Calculated properties

DFT-r2SCAN predicts that Bi2Rh2Sr [No. 11] has a smallest interatomic separation of 2.690 Å.
DFT-PBEsol gives the neutral rhodium self-interstitial in Sn3InRh4La2 [No. 115] (30-atom supercell) a largest host-atom relaxation distance of 2.040 Å.
DFT-PBEsol gives InAl3Ga4Mn4 [No. 44] an average distance from In to its 10 nearest neighbors of 2.776 Å.
PET-OMat-S (machine-learned potential) predicts that the (010) surface plane of KBr2 [No. 12] (7.4 Å thick layer) has a specific surface energy of 0.11 J/m^2.
DFT-r2SCAN predicts that the (010) surface plane of MoTa2Zr2C5 [No. 44] (4.5 Å thick layer) has a work function φ of 3.02 eV.
HSE06+D3(BJ) predicts that InBi4Te7 [P-3m1] has an elastic modulus C33 of 62.11 GPa, an elastic modulus C44 of 38.44 GPa and a νH of 0.299.
r²SCAN+D3(BJ) gives the (100) surface plane of CuMgCa [No. 129] (16.9 Å thick layer) a work function φ of 3.12 eV.
DD-r²SCANH gives CdI2-type silicon(IV) sulfide [No. 164] a theoretical maximum bandgap in the neighbourhood of the Fermi energy of 2.611 eV and a theoretical HOMO-LUMO energy gap ΔEHL of 2.611 eV.
r²SCAN+D3(BJ) gives bismuth on the tellurium site (site 4 of 5) in Pt5S2Se3Te5 [No. 156] (1 out of 15) a lattice parameter a of 3.876 Å, a c-axis length of 25.17 Å, an avg. dopant–NN distance (3 neighbors) of 2.734 Å and a lattice volume change on a per-atom basis of -0.127 %.
N12 predicts that iron trigallide (FeGa3) [No. 136] has a theoretical maximum bandgap in the neighbourhood of the Fermi energy of 0.434 eV and a theoretical HOMO-LUMO energy gap ΔEHL of 0.434 eV.
OFR2 gives PtAg2Cu5 [Cm] a near-Fermi-level density of states (DOS, window half-width ≈ 0.4 eV) of 0.327 states/eV per atom.
DFT-PBEsol gives pyrite iridium(IV) oxide a near-Fermi-level density of states (DOS, window half-width ≈ 0.4 eV) of 0.618 states/eV per atom.
DFT-HSE06 predicts that the (100) surface of Ni5Zn2As [I4/mmm] (5.4 Å film) has a theoretical VBM–CBM gap of 0.00 eV.
PET-MAD-S 1.6 (machine-learned potential) predicts that silicon on the arsenic site in Cu2CaAs2 [No. 164] (1 out of 18) has a ΔE_sub of 1.12 eV.
DFT-HSE06 predicts that a thin film exposing the (100) face of NiCo2Ta (thickness of about 9 Å, with substitution of the outermost Co by Ru) has a near-Fermi-level density of states (DOS, window half-width ≈ 0.2 eV) of 0.396 states/eV per atom, a spin polarization near EF of -17.97 % and a maximum atom-resolved spin moment of 1.839 μ_B.
MACE-MPA-0 (machine-learned potential) gives the (001) surface of K2VBr6 [C2/m] (11.8 Å film) a specific surface energy of 0.02 J/m^2.